Computed values

1. hexagonal InBiS2 [P-6m2], under 3 GPa: GGA-PBEsol volume 26 Å³/atom
2. RbF, sheet: GGA-PBEsol mean electron mass 0.80 m_e